First-principles data

HSE06 + SOC predicts that an AlN/GaN heterostructure grown on GaN(0001) has an Ec(GaN) - Ec(AlN) of -1.37 eV, a calculated bandgap of AlN of 5.08 eV and a calculated bandgap of GaN of 3.22 eV. In the lab, the interface of GaN with AlN shows a conduction band offset of 2.1 eV (in size).